[PBE] In3GaO6 in R3, neutral In vacancy (site 3 of 3), 40-atom cell, μ_i = μ_i(pure element): E_form = 8.06 eV
[r2SCAN] Ba2TiSnO6 in Amm2, neutral Sn-on-Ti antisite, 40-atom cell, from the pure elements: E_form = 4.77 eV
[LDA] NbTiS4 in P-6m2, neutral Nb on the Ti site, 24-atom cell, μ_i = μ_i(pure element) (remark: doubtful: it includes the strain energy of another functional's geometry): E_form = 0.45 eV
[AM05] D03 Fe3Si, neutral Fe vacancy (next to 8 Fe), Fe-rich environment, 32 atoms per supercell (remark: doubtful: it includes the strain energy of another functional's geometry): E_form = 2.06 eV
[PBEsol] rutile SnO2 in P42/mnm, neutral interstitial O, Sn-rich environment, 24 atoms per supercell: E_form = 4.90 eV
[PET-MAD-S 1.6 (machine-learned potential)] Ti8C5 in R-3m, neutral C vacancy (site 1 of 3), 26-atom cell, Ti-rich: E_form = 0.71 eV
[PET-OMat-S (machine-learned potential)] YCBr in C2/m, neutral C interstitial, 24-atom cell, from the pure elements (remark: doubtful: it includes the strain energy of another functional's geometry): E_form = 2.37 eV
[PET-OMAD-S+D3(BJ) (machine-learned potential)] Ga3AlAs4 in P3m1, neutral Ga on the Al site, 32-atom cell, μ_i = μ_i(pure element): E_form = 0.19 eV
[r2SCAN] Li4Na2HgPb in P4/mmm, neutral Hg vacancy, 32-atom cell, μ_i = μ_i(pure element): E_form = 1.29 eV
[r2SCAN] ZnCdGaAl3O8 in R3m, neutral Zn on the Al site, 28-atom cell, μ_i = μ_i(pure element) (remark: doubtful: it includes the strain energy of another functional's geometry): E_form = 6.05 eV
[vdW-DF2] MgCu2 in Fd-3m, neutral O interstitial, 24-atom cell, Cu-rich (remark: doubtful: it includes the strain energy of another functional's geometry): E_form = -1.97 eV
[PBEsol] Cd4S3Se in P3m1, neutral Cd vacancy (site 1 of 4), 32-atom cell, μ_i = μ_i(pure element) (remark: doubtful: it includes the strain energy of another functional's geometry): E_form = 3.94 eV
[PBE+D4] In3Ga2AlP6 in P3m1, neutral Ga vacancy (site 1 of 2), 36-atom cell, μ_i = μ_i(pure element) (remark: doubtful: it includes the strain energy of another functional's geometry): E_form = 4.58 eV
[PBEsol] Ga5AlN6 in Cm, neutral Ga vacancy (site 4 of 5), 36-atom cell, μ_i = μ_i(pure element): E_form = 7.56 eV
[PBE] AlCu in P-1, neutral Al vacancy (next to 3 Al and 8 Cu), Al-rich environment, 30 atoms per supercell: E_form = 1.53 eV
[PBE+D3(BJ)] HfSSe in P3m1, neutral Cu interstitial, 27-atom cell, μ_i = μ_i(pure element): E_form = 0.47 eV
[r2SCAN] Si4GeC3 in P-43m, neutral Si vacancy, 32-atom cell, from the pure elements (remark: doubtful): E_form = 1.80 eV
[SevenNet-0 (machine-learned potential)] ScZnAlO4 in R3m, neutral O vacancy (next to 3 Sc and 1 Zn), (0001) biaxial strain ε = -3% (indexed on the ordered crystal's axes), 28 atoms per cell, elemental reference states: E_form = 5.99 eV
[LDA] cubic BaTiO3, neutral O vacancy, 40-atom cell, μ_i = μ_i(pure element): E_form = 5.62 eV
[PET-OMat-S (machine-learned potential)] CaFe2PAs in I4mm, neutral P vacancy, 25-atom cell, from the pure elements: E_form = 3.85 eV
[r2SCAN] BiAs in R3m, neutral Bi on the As site, As-rich environment, 32 atoms per supercell: E_form = 0.51 eV
[SevenNet-0 (machine-learned potential)] Ta3Nb2C5 in C2/m, neutral C vacancy (site 1 of 3), 30-atom cell, from the pure elements: E_form = 0.53 eV
[LDA] TaNb2N3 in P-6m2, neutral Nb vacancy, 24-atom cell, μ_i = μ_i(pure element): E_form = 4.30 eV
[PBE] theta-Al2O3 in C2/m, neutral Al vacancy (6-fold site), 30-atom cell, Al-rich: E_form = 12.18 eV
[MACE-MPA-0 (machine-learned potential)] Heusler LiAg2Sn in Fm-3m, neutral Li-on-Ag antisite, 32-atom cell, from the pure elements: E_form = -0.54 eV
[PBEsol] W3S5Se, neutral W vacancy (next to 4 S and 2 Se) in a sheet, 27-atom cell, μ_i = μ_i(pure element): E_form = 6.63 eV
[SevenNet-0 (machine-learned potential)] beta-GaN, neutral H interstitial, Ga-rich environment, 32 atoms per supercell: E_form = 1.79 eV
[PET-MAD-S 1.6 (machine-learned potential)] LuCu5 in F-43m, neutral Cu vacancy (16-fold site), Cu-rich environment, 24 atoms per supercell: E_form = 1.23 eV
[r2SCAN+rVV10] Cu2InGaO4 in Pmma, neutral In vacancy, 32-atom cell, μ_i = μ_i(pure element): E_form = 6.26 eV
[PET-MAD-S 1.6 (machine-learned potential)] Ir3Rh in I4/mmm, neutral Rh-on-Ir antisite (site 1 of 2), 32-atom cell, Rh-rich: E_form = -0.07 eV
[r2SCAN] IrO2 in P42/mnm, neutral Ir vacancy, 24-atom cell, O-rich: E_form = 1.14 eV
[PBEsol] Sc3InN4 in Cmmm, neutral N vacancy (next to 1 In and 5 Sc), 32-atom cell, μ_i = μ_i(pure element): E_form = 3.16 eV